First-principles data

| Compound | Space group | Case | Method | Formation enthalpy [eV/atom] | measured |
|---|---|---|---|---|---|
| Ca$_3$Ru$_4$Ga$_4$ | I-43m, no. 217 | - | r2SCAN | -0.38 | - |
| In$_4$SnSe$_8$ | I-4, no. 82 | - | r²SCAN+rVV10 | -0.59 | - |
| PtC8S4F12 | P21/c | - | r²SCAN+rVV10 | -1.11 | - |
| YInTe$_2$ | R-3m, no. 166 | - | r²SCANh | -1.20 | - |
| Sc$_3$GaN$_2$ | P6$_3$/mmc, no. 194 | - | LDA | -1.75 | - |
| Mg$_4$Ga$_8$Sn$_3$SiN$_{16}$ | I-4m2, no. 119 | - | r²SCANh | -0.64 | - |
| PtIn2 | Fm-3m | no spin | r2SCAN | -0.61 | - |
| Ca8CrNb7O24(O2)4 | P1 | - | r2SCAN | -2.79 | - |
| BaAu$_2$Sb$_2$ | P2$_1$/m, no. 11 | - | r2SCAN | -0.67 | - |
| BiInS$_2$ | P2$_1$/c, no. 14 | - | HSE06 | -0.30 | - |
| strontium dioxide | Pnma, no. 62 | - | r²SCAN+rVV10 | -2.14 | SrO2 (I4/mmm): formation enthalpy -153.6 kcal/mol (298 K) |
| AgMgGaTe$_3$ | Cm, no. 8 | - | r²SCAN+rVV10 | -0.51 | - |